DFT results

r2SCAN gives Zn3In2Te6 [R3] a calculated smallest valence-to-conduction band separation at the same k-point of 1.22 eV.
r2SCAN gives a (110)-oriented surface of Ni-Zn compound NiZn4 [P213, no. 198] (spin-paired calculation) a surface formation energy of 1.34 J/m².
r²SCAN+rVV10 gives a (151)-oriented surface of La-Sn-Bi compound LaSnBi [Cmcm, no. 63] a surface formation energy of 1.00 J/m².
r2SCAN predicts that Sr3CrS5 (strontium chromium sulfide) [P63/mcm, no. 193] has a magnetization M of 0.00 μB per atom.
r2SCAN predicts that a (11-1)-oriented surface of CsKTiO3 (cesium potassium titanium oxide) [C2/c, no. 15] has a surface formation energy of 0.37 J/m².
r²SCAN+U gives calcium-ferrite-type Co2CaO4 a shear modulus G of 134 GPa and an E-modulus of 332 GPa.
r2SCAN gives a (14-50)-oriented surface of W-Mo compound W6Mo [R-3, no. 148] a surface formation energy of 3.48 J/m².
Boltzmann equation in r²SCAN+rVV10 gives zirconium nickel stannide half-Heusler a Wigner coherence term as a fraction of the total lattice thermal conductivity at 300 K (r2SCAN, Boltzmann transport) of 0.68 %, a κL,max/κL,min at 300 K (r2SCAN, BTE) of 1.00, a lattice thermal conductivity along the least conductive direction at 300 K (BTE, r2SCAN) of 18.45 W/(m K), a mean relative phonon linewidth at 300 K (BTE, r2SCAN) of 0.51 % and an average lattice thermal conductivity at 300 K (r2SCAN+rVV10) of 18.4 W/(m K). Measurements on it find a thermal conductivity of 9 W/(m K) (MgAgAs type, 298 K, approximate value).
r2SCAN predicts that Co2Al2Si [P-3m1] has a density of 5.26 g/cm3, a signed distance to the hull of all other phases (positive above) of 31 meV per atom, an energy of cohesion of 4.71 eV per atom and a N(EF) of 0.59 per eV per atom.
r2SCAN gives a (100)-oriented surface of Zr3La2CaSr2O12 [P1, no. 1] a surface formation energy of 1.19 J/m².
r²SCAN+rVV10 gives Y3BiS6 [P21/m] an E_form of -1.91 eV per atom.
r²SCAN+rVV10 gives CdZn2Te3 (cadmium zinc telluride) [Imm2, no. 44] a volume per atom of 30.1 A^3/atom.